Calculated properties

According to PBE, Cl4 Fe1 Li2 in Cmmm has a largest spin moment on one atom of 3.567 μB.

According to PBE0, As_O (site 3 of 6) in Nb1 O10 Ta3 in Amm2 (substituted fraction x = 1/20) has a computed widest gap near the Fermi level of 2.694 eV, a computed gap between filled and empty levels of 2.694 eV, a net spin moment of the cell of 1 μB and a largest spin moment on one atom of 0.389 μB.

According to rev-vdW-DF2, a nanosheet of H1 Si1 in P-3m1 (3 monolayers) has an electron affinity of 3.24 eV.

According to PBE0@PBE, Hf1 Pt1 S2 Se2 in Pm has a computed smallest direct gap of 2.198 eV.

According to PBE, a (110)-oriented surface of B2 Co1 Fe2 Ni1 in Fmm2 (3.6 Å thick layer) has a computed band gap of 0.00 eV.

At the PBE level, a (010)-oriented surface of Hg2 Te3 Zn1 in Imm2 (13.8 Å thick layer) shows an electron affinity of 4.41 eV.

According to r2SCAN, Al2 Be1 O4 in P2_1/m has an energy of formation of -3.16 eV per atom. Measurements on Al2 Be1 O4 (orthorhombic, Pnma) find a formation enthalpy of -2299 kJ/mol.

According to PBEsol, Sc1 Zn3 in P6_3/mmc has a lattice constant a of 5.786 Å, a lattice constant c of 4.301 Å, a density of 6.421 g/cm³, a mean distance to the nearest neighbour of 2.699 Å and a shortest distance between two atoms of 2.674 Å.

At the r2SCAN level, a film with its surfaces parallel to the (110) planes of As1 Ga1 (with a thickness of about 10 Å) shows an electron affinity of 4.07 eV.

According to PET-OMat-S (machine-learned potential), InGaP2 in P3m1 has a volume of 23.6 Å³ per atom.

According to PBE+D3(BJ), a nanosheet of In2 S1 Se1 in Pm (1L) has an ionization potential of 6.17 eV.

At the PBEsol level, the (100) surface of YSc2In3N6 in C2/m (9.8 Å film) shows a mean distance to the nearest neighbour of 2.166 Å, a distance between the film's outermost nuclei of 8.220 Å and a shortest distance between two atoms of 2.107 Å.

According to HSE06, a sheet of Bi2Sb2SeSTe4 has a computed band gap of 1.27 eV.

At the PBE+D3(BJ) level, Mo1 S8 Ta2 W1 in Pmm2 (remark: doubtful) shows a density of states within about 0.4 eV of the Fermi level of 0.412 states/eV per atom.

At the LDA level, Hf1 O8 Si2 Th1 in I-4m2 shows an energy of formation of -3.56 eV per atom.

According to PBE, Pb4O2SeTe in P2/m (remark: doubtful) has a shear modulus (Hill average) of 16.32 GPa, a Young's modulus (Hill average) of 44.75 GPa, a Poisson's ratio (Hill average) of 0.371, a longitudinal speed of sound in a polycrystal of 2.973 km/s, a transverse speed of sound in a polycrystal of 1.345 km/s and an elastic Debye temperature of 155.3 K.

According to r2SCAN+rVV10, Al substituting for In in InGa3Se2S2 in P3m1 (1 in 4) (remark: doubtful: it includes the strain energy of another functional's geometry) has a substitution energy of -0.89 eV.

At the PBEsol level, a (10-10)-oriented surface of N3 Ti2 Zr1 in P-3m1 (5.3 Å thick layer) (remark: doubtful: the average over energy may be far from the value at the Fermi level itself, and can even change the other way) shows a density of states within about 0.2 eV of the Fermi level of 0.568 states/eV per atom.

According to MACE-MPA-0 (machine-learned potential), Ir1 Ni1 Si2 in Pmn2_1 has a volume of 13.4 Å³ per atom.

According to r2SCAN, a (110)-oriented surface of As2 W1 in C2/m (12.4 Å thick layer) (remark: doubtful: it includes the strain energy of another functional's geometry) has a surface energy of 1.09 J/m².

At the revPBE level, a (100)-oriented surface of Pb5 Se3 Te2 in C2/m (12.9 Å thick layer) shows an ionization potential of 4.36 eV.

At the PBE+D3(BJ) level, a (001)-oriented surface of rock-salt AlAs in Fm-3m (13.1 Å thick layer) shows a work function of 4.69 eV.

At the PBE level, Sb_Mg (site 2 of 2) in B2 Mg3 S6 in Pnnm (8.33% Sb doping) shows a lattice constant a of 5.718 Å, a lattice constant b of 6.840 Å, a lattice constant c of 10.60 Å, a mean distance from the doped site to its 6 nearest neighbours of 2.736 Å and a change in volume per atom of 1.373 %.

According to PBE0@PBE, Al_Y× in Al2 La1 O6 Y1 in Imm2 (cell size N_atoms = 40) has a computed widest gap near the Fermi level of 7.073 eV and a computed gap between filled and empty levels of 7.073 eV.